Simulation summary

With rev-vdW-DF2, we obtain for the dissociation step *NH<sub>2</sub>NH → *NH<sub>2</sub> + *NH on the (10-11) facet of Ru (remark: not checked against measurements) a Δ<sub>r</sub>E for separately adsorbed species of -1.84 eV.

With rev-vdW-DF2, we obtain for the bond scission of adsorbed HCOO that gives HCO* and O* on molybdenum (110) (remark: not checked against measurements) a Δ<sub>r</sub>E for separately adsorbed species of -1.48 eV.